Calculations on D024 ZrPt₃ with r2SCAN meta-GGA yield a mean Bader charge on zirconium atoms of 1.97 e and a mean Bader charge on platinum atoms of -0.66 e.